Computed values

The reaction C3H9OSi* + H2O → C3H10OSi + OH* at a full inhibitor layer of (dimethylamino)trimethylsilane (bound by SiMe3(NMe2) + H* → SiC3H9* + C2H7N; 3.4 per nm²) on amorphous TiO2 with 4.1×10¹⁴ OH/cm² (1.46 nm² surface unit cell) was studied in r2SCAN+rVV10 (remark: one patch of a glass that a learned potential made), where its product-state length of the newly formed O–Ti bond equals 1.81 angstrom.